formula	symmetry	system	experiment	functional	remark	result
WGeSi	I4mm	-	-	PBE	-	DOS within ~0.4 eV of E_F 0.195 states/eV per atom
ordered Zr0.5Ti0.5PCl	-	gallium-on-titanium substitution in a sheet, 1 in every 6 substituted	-	r²SCAN+D3(BJ)	doubtful	ionization potential (IP) 6.41 eV
Hg3 S2 Te1	P3m1	(11-20) surface, thickness t = 8.8 Å	-	r2SCAN	-	nearest-neighbor distance averaged over all atoms 2.542 angstrom; height difference between the highest and lowest nuclei in the film 7.672 angstrom; minimum atomic pair distance r_min 2.482 angstrom
Al1 Ga1 In1 N3	C2/m	(1 0 0) surface, thickness t = 7.5 Å	-	PBEsol	doubtful: the gap is so narrow that the bands may be crossed or inverted	computed minimum direct band gap 0.210 eV
BiSbSeTe2	C2/m	sheet, 2 layers	-	PBE+D3(BJ)	-	nearest-neighbor distance averaged over all atoms 2.987 angstrom; thickness between the outermost atoms 17.07 angstrom; average spacing between adjacent layers 9.915 angstrom
MoSTe	P-3m1	neutral S vacancy, under -0.8% of biaxial strain in the (0001) plane (on the ordered crystal's own axes), 24-atom cell	-	PBE+D3(BJ)	doubtful	total magnetic moment per cell 0.124 Bohr magnetons; maximum local spin moment 0.036 Bohr magnetons
Bi1 Sb3 Te6	-	nanosheet	-	HSE06@PBE	-	ionization potential (IP) 5.17 eV
rock-salt ZnO	Fm-3m	(110) surface, 6.0 Å film	ZnO (P63mc): ionisation energy = 7.92 eV	HSE06	-	ionization potential (IP) 6.16 eV
Ag1 Al1	R-3m	(11-20) surface, thickness t = 13.3 Å	-	r²SCAN+SOC	-	DOS within ~0.2 eV of E_F 0.381 states/eV per atom
Co2 Ni1 Si3 Ti3	Amm2	-	-	SevenNet-0 (machine-learned potential)	-	volume 13.0 Å^3/atom
LaFe4Sb12	Im-3	Ru substituting for Fe, 25% Ru	-	PBE	-	total magnetic moment per cell 0.211 Bohr magnetons; maximum local spin moment 0.085 Bohr magnetons
titanium(IV) oxide-II	Pbcn	(1 0 0) surface, thickness t = 4.5 Å	TiO2 (anatase, I41/amd): ionisation energy = 7.3 eV (valence band maximum relative to vacuum)	PBEsol	-	ionization potential (IP) 7.89 eV
CdO (cadmium monoxide)	-	(110)-oriented film, thickness ≈ 8 Å, Hg substituted for the outermost Cd	-	HSE06	doubtful: this k-mesh is coarse for a metal	work function φ 5.87 eV
ordered Hf0.5Zr0.5S2	P-1	-	-	PBE0	-	computed band gap 2.18 eV
ordered Sc0.125In0.125Al0.75N	Cm	-	-	HSE03	-	computed band gap 3.53 eV
Cd2 Hg1 S2 Te1	P3m1	(11-20) surface, thickness t = 8.6 Å	-	r2SCAN	-	computed band gap 1.50 eV
zinc-blende CuCl	F-43m	(110) surface, 16.9 Å film	-	PBEsol	-	nearest-neighbor distance averaged over all atoms 2.245 angstrom; height difference between the highest and lowest nuclei in the film 15.72 angstrom; minimum atomic pair distance r_min 2.214 angstrom
ordered Sn0.375Si0.125Ge0.5	P3m1	neutral germanium vacancy defect (site 3 of 4), 32-atom cell, chemical potentials of the pure elements	-	SevenNet-l3i5 (machine-learned potential)	-	formation energy E_f 0.96 eV
Ag1 Al4 Ni3	R-3m	-	-	r2SCAN	doubtful: it includes the strain energy of another functional's geometry	energy of mixing ΔE_mix (reference states: AlAg and AlNi, both in space group R-3m) 62.59 meV/atom
ordered Al0.5In0.5N	R-3m	(11-20) surface, thickness t = 9.2 Å	-	rVV10	-	conduction band minimum below the vacuum level 4.65 eV
r-boron nitride	R3m	nanosheet, 3 layers thick	BN (cubic, F-43m): electron affinity = -0.3 eV	LDA	doubtful	conduction band minimum below the vacuum level 2.36 eV
Al1 Ga1 N1 P1	P3m1	-	-	PET-OMat-S (machine-learned potential)	-	B_0 110 GPa
MgZn5O6	P3m1	neutral Zn vacancy (site 5 of 5), 36-atom cell	-	PBEsol+D3(BJ)	doubtful: the moment doesn't fit the electron count, so bands are partly filled on this k-mesh	total magnetic moment per cell 1.745 Bohr magnetons; maximum local spin moment 0.380 Bohr magnetons
ordered GeS0.5Te0.5	Cm	(0 1 0) surface, thickness t = 8.0 Å	-	LDA	-	conduction band minimum below the vacuum level 4.32 eV